W3Dy2O12 [C2/c, #15], temperature: 600 K / r2SCAN / lattice contribution to the thermal conductivity 1.3 W/m-K / lattice thermal conductivity κ_pure of isotopically pure material 1.3 W/m-K / phonon thermal conductivity κ_ph in grains of size 100 nm 1.2 W/m-K / thermal diffusivity α (lattice only) 0.46 mm²/s / heat capacity at constant volume (C_v) 2.80 MJ/(m³ K) / heat-capacity-weighted anharmonic phonon linewidth as a percentage of frequency 5.5
chalcopyrite BeGeAs2, temperature: 300 K / r2SCAN / 50% quantile of the κ_L-weighted phonon frequency distribution 56 cm-1 / 90% quantile of the κ_L-weighted phonon frequency distribution 131 cm-1
Al7InN8 [Cm, #8], temperature: 300 K / r2SCAN / phonon thermal conductivity along the a axis 83 W/m-K / lattice thermal conductivity along the b axis 93 W/m-K / κ_L along c 89 W/m-K
CdCu2GeTe2Se2 [C2, #5], electrons / r2SCAN+SOC (remark: The undoped crystal's own electrons and holes change the coefficient by 10 μV/K or more up to 10¹⁹ per cm³ at 600 K and up to 10¹⁹ at 900 K, and the second set's often at heavier doping and lower temperature too. Those values hang on the gap, and on giving electrons and holes the same relaxation time. r2SCAN usually makes a gap too narrow. HSE06 gives these bands a gap of 0.69 eV) / peak relaxation-time-normalized power factor at 300 K with S at least 100 μV K⁻¹ in absolute value 3.7 ×10¹⁰ W/(m K² s)